According to HSE06 hybrid DFT, FrScSe2 in P63/mmc (remark: without LO-TO splitting) has a top optical phonon of 290 cm-1.

According to r2SCAN meta-GGA, ZnMg₂O₃ in P4/nmm (-1.5% axial strain in the [100] direction) has a volume of 9.4 Å³/atom.

At the HSE06 hybrid DFT level, Ge5SSe3Te in R3m shows a computed band gap of 0.51 eV.

According to HISS, Zr2PtPd in Cmmm (on the lattice of Ti2PtPd) has a computed band gap of 0.00 eV.

At the HSE06 hybrid DFT level, MoZn₃N₄ in I4̄2m shows a computed smallest direct gap of 3.032 eV.

According to SevenNet-0 (machine-learned potential), Pt₅Co in P6̄2m (remark: without LO-TO splitting) has a top optical phonon of 124 cm-1.

At the PET-OMAD-S (machine-learned potential) level, ScY₃S₄ in Pm3̄m shows a volume of 19.6 Å³/atom.

At the HSE06 hybrid DFT level, GaZnYMg in F4̄3m (constrained to the MgYAuGa lattice) (remark: without LO-TO splitting) shows a top optical phonon of 207 cm-1.

At the LDA+U+SOC level, ScGdO₂ in R3̄m (at 4 GPa) shows a net moment of 1.74 μB/atom.

At the r2SCAN meta-GGA level, Nb₂Ta₂As₅P₃ in P1 shows an energy of formation of -0.63 eV/atom.

At the MACE-MPA-0+D3(BJ) (machine-learned potential) level, AlHfTaO6 in P42nm shows an energy of formation of -3.32 eV/atom.

At the DFT (PBEsol) level, ordered Mg₀.₅Hg₀.₅S in R3m (at 4 GPa) shows a computed smallest direct gap of 0.825 eV.

At the r2SCAN meta-GGA level, B₂NP in P4̄m2 shows an energy of formation of -0.41 eV/atom.

According to DFT (PBEsol), Mo₃W₂Ta in P4/mmm has a computed band gap of 0.00 eV.

At the optB88-vdW level, CoIrTa in P6₃/mmc shows an energy of formation of -0.51 eV/atom.

According to PET-OMAD-S (machine-learned potential), Al₄V₃ in Immm has a volume of 14.2 Å³/atom.